First-principles data

[PBEsol0] triclinic C8H10N14O4 (P-1, no. 2), ε_biax = +2% in the (001) plane: theoretical band gap = 3.88 eV